DFT results

harmonic transition-state theory on r2SCAN+rVV10//rev-vdW-DF2 run on reaction Ir(cod)(Cp)* → Ir(cyclo[CCH2CH2CHCHCH2CH2CH])(Cp)* + H* on Ir(111) precovered with 5.6 CO per nm², 1.61 nm² cell, cod: 1,5-cyclooctadiene (remark: the same calculation in rev-vdW-DF2 missed its lab check on clean surfaces' barriers; may be too fast, as any rise to the separated fragments isn't counted) finished: log10 of the forward rate constant in s⁻¹ (200 °C) = 7.7, log10 of the forward rate constant in s⁻¹ (300 °C) = 8.7, log10 of the forward rate constant in s⁻¹ (400 °C) = 9.4
harmonic transition-state theory on RPBE//rev-vdW-DF2 run on splitting of surface-bound N₂H₄ into surface-bound NH₂NH and one hydrogen adatom on rhodium (111) precovered with methylcyclopentadienyl at an areal density of 1.9 nm⁻², surface cell area 1.57 nm² finished: log10 of the forward rate constant in s⁻¹ (200 °C) = 3.1, log10 of the forward rate constant in s⁻¹ (300 °C) = 4.7, log10 of the forward rate constant in s⁻¹ (400 °C) = 5.7, log10 of the backward rate constant in s⁻¹ (300 °C, per site at unit coverages) = 4.6